SrTeO4 (Pbcn) (temperature: 300) was studied in HSE06, where its lattice contribution to the thermal conductivity at 300 K, maximum over all directions (Boltzmann transport, HSE06) equals 4.61 W/mK, its Tr(κL)/3 of the isotope-pure crystal at 300 K from the phonon Boltzmann equation with HSE06 equals 3.45 W/mK, its fractional four-phonon scattering rate Γ4/Γ_tot of heat-carrying phonons at 300 K from the HSE06 Boltzmann transport equation (BTE) equals 5.0 %, its Λ50 at 300 K (phonon BTE, HSE06) equals 31.8 nm, its κph(300 K) along a from HSE06 Boltzmann transport calculations equals 3.39 W/mK and its lattice thermal conductivity κb at 300 K from HSE06 BTE calculations equals 2.24 W/mK.